Within DFT-r2SCAN, V_{Pd}⁰ (site 5 of 5) in In₃Pd₁₂Sb (space group P4/mmm) (32-atom simulation cell) is found to have a density of states within about 0.4 eV of the Fermi level of 0.565 states/eV per atom. A neutral As interstitial in CoPd5As (space group P4/mmm) (28-atom cell) was studied in DFT-PBEsol, where its density of states within about 0.4 eV of the Fermi level equals 0.768 states/eV per atom, its spin polarisation near the Fermi level equals -10.07 %, its net spin moment of the cell equals 1.592 μB and its largest spin moment on one atom equals 2.191 μB. Within DFT-PBEsol, Nb_{Al} in hcp aluminum (space group P6₃/mmc) (dopant: Nb, 3.12%) (remark: doubtful: the k-mesh, or the interpolation on it, may be too coarse) is found to have a density of states within about 0.4 eV of the Fermi level of 0.384 states/eV per atom. Asᵢ⁰ in Cu₆CaAs₂ (space group P4/mmm) (36-atom simulation cell) was studied in optPBE-vdW, where its density of states within about 0.4 eV of the Fermi level equals 0.319 states/eV per atom.